Simulation summary

Crystal  Space group  Case  Method  Surface formation energy [J m-2]
ordered Zr₀.₅Ti₀.₅Si  Pmn2₁, orthorhombic  (010) surface plane, slab thickness = 20.3 Å  PET-MAD-S 1.6 (machine-learned potential)  2.64